{"compound": "NbMo4", "space_group": "Fmmm", "system": "(010) surface, 6.7 Å film", "method": "r2SCAN", "average nearest-neighbour interatomic distance [Å]": 2.694, "slab thickness between the outermost nuclei [Å]": 4.708, "minimum distance between any two atoms [Å]": 2.661}
{"compound": "tantalum dioxide (TaO2)", "space_group": "No. 14", "system": "(001) face, slab thickness = 10.1 Å", "method": "r2SCAN", "average nearest-neighbour interatomic distance [Å]": 1.937, "slab thickness between the outermost nuclei [Å]": 9.644, "minimum distance between any two atoms [Å]": 1.845}